DFT results

Compound  Symmetry  Functional  Result
Co5Pd  Cmmm  r2SCAN  mean Bader charge (Co) 0.12 e; mean Bader charge (Pd) -0.60 e
Ti3P-type Ta3Si  -  r2SCAN  bulk modulus 221 GPa
Ta3CrAl2C  Fd-3m  r2SCAN  electrons per atom (filled shells, Ta 5d) 3.9; band centre from the Fermi level (filled shells, Ta 5d) -2.73 eV; electrons per atom (filled shells, Cr 3d) 5.2; band centre from the Fermi level (filled shells, Cr 3d) -2.00 eV; electrons per atom (filled shells, Al 3p) 2.4; band centre from the Fermi level (filled shells, Al 3p) -3.27 eV
Rb2SrU2S7  I4/mmm  r2SCAN+rVV10  mean Bader charge (Rb) 0.84 e; mean Bader charge (Sr) 1.66 e; mean Bader charge (U) 2.15 e; mean Bader charge (S) -1.09 e